Computed values

| crystal | system | method | remark | result |
|---|---|---|---|---|
| SrHfO3 (perovskite) | (001) film, biaxial ε_∥ = +2%, SG Pnma | DFT-PBEsol | not checked against measurements | lowest zone-centre optical mode frequency (20-atom cell, LO–TO splitting neglected) 72 1/cm; ω_max(Γ) (optical modes, 20-atom cell, no LO-TO splitting) 789 1/cm |
| anatase TiO2 with 1 Hf for Ti in 8 formula units | (001) film at 0% biaxial strain, space group P-42m | DFT-PBEsol | not checked against measurements | lowest zone-centre optical mode frequency (24-atom cell, LO–TO splitting neglected) 56 1/cm; ω_max(Γ) (optical modes, 24-atom cell, no LO-TO splitting) 844 1/cm |
| Zr-alloyed CaTiO3 perovskite with 4 Zr on the Ti sublattice per 8 formula units | P1, one SQS, σ_ij = 0 | DFT-PBEsol | not checked against measurements | lowest zone-centre optical mode frequency (40-atom cell, LO–TO splitting neglected) 64 1/cm; ω_max(Γ) (optical modes, 40-atom cell, no LO-TO splitting) 788 1/cm |
| anatase TiO2 with 1 Zr for Ti in 8 formula units | (101) film at 0% biaxial strain, space group P-42m | DFT-PBEsol | not checked against measurements | lowest zone-centre optical mode frequency (24-atom cell, LO–TO splitting neglected) 56 1/cm; ω_max(Γ) (optical modes, 24-atom cell, no LO-TO splitting) 830 1/cm |
| Ca-alloyed SrTiO3 perovskite with 4 Ca on the Sr sublattice per 8 formula units | one quasi-random cell, (001) film at -3% biaxial strain, space group P42mc | DFT-PBEsol | not checked against measurements; for one orientation of the dopants | lowest zone-centre optical mode frequency (40-atom cell, LO–TO splitting neglected) 54 1/cm; ω_max(Γ) (optical modes, 40-atom cell, no LO-TO splitting) 836 1/cm |
| GdScO3 (perovskite) | pseudomorphic (001) layer, equibiaxial strain -1%, crystal symmetry P21/m | DFT-PBEsol | not checked against measurements | lowest zone-centre optical mode frequency (20-atom cell, LO–TO splitting neglected) 80 1/cm; ω_max(Γ) (optical modes, 20-atom cell, no LO-TO splitting) 671 1/cm |
| BaTiO3 perovskite (1 Ca_Ti + 1 O vacancy per 8 f.u.) | most stable of the configurations tested, unstressed, P1 space group | DFT-PBEsol | not checked against measurements; a lower form of the perovskite cell exists; functionals give different space groups | lowest zone-centre optical mode frequency (39-atom cell, LO–TO splitting neglected) 44 1/cm; ω_max(Γ) (optical modes, 39-atom cell, no LO-TO splitting) 827 1/cm |
| SrTiO3 (perovskite) | (110) film clamped to the lattice of LaNiO3, space group Imm2 | DFT-PBEsol | not checked against measurements | lowest zone-centre optical mode frequency (20-atom cell, LO–TO splitting neglected) 62 1/cm; ω_max(Γ) (optical modes, 20-atom cell, no LO-TO splitting) 849 1/cm |